{"compound": "Zn3O4", "space_group": "Fd-3m", "system": "(111) biaxial strain, ε = -1.2%", "method": "RPBE", "volume [Å³ per atom]": 11}